{"compound": "rutile SnO2", "space_group": "P42/mnm", "system": "Cr on Sn's site, charge +2, spin 1, about C2v symmetry, nucleus: Cr with 6 O at 1.67 to 2.26 Å, part of the defect and with the most spin", "method": "r2SCAN on HSE06 geometries", "remark": "not checked against measurements", "quadrupole coupling eQVzz/h of ⁵³Cr [MHz]": -39.0}
{"compound": "aluminium nitride", "system": "Cr(Al), charge 0, spin 3/2, about Cs symmetry, nucleus: Cr with 4 N at 1.95 to 1.98 Å, part of the defect and with the most spin", "method": "DD-PBE0 on HSE06 geometries", "remark": "not checked against measurements", "quadrupole coupling eQVzz/h of ⁵³Cr [MHz]": -28.3}
{"compound": "magnesia", "system": "Cr(Mg), charge +2, spin 1, about C2h symmetry, nucleus: Cr with 6 O at 1.92 to 1.99 Å, part of the defect and with the most spin", "method": "PBEsol on HSE06 geometries", "remark": "not checked against measurements", "quadrupole coupling eQVzz/h of ⁵³Cr [MHz]": 28.2}
{"compound": "diamond cubic Si", "space_group": "Fd-3m", "system": "Au on Si's site next to interstitial Cr, charge +1, spin 1, about C3v symmetry, nucleus: Cr with 9 Si at 2.49 to 2.77 Å and 1 Au at 2.59 Å, part of the defect and with the most spin", "method": "HSE06 hybrid DFT", "remark": "not checked against measurements; may be spin-contaminated", "quadrupole coupling eQVzz/h of ⁵³Cr [MHz]": 0.23}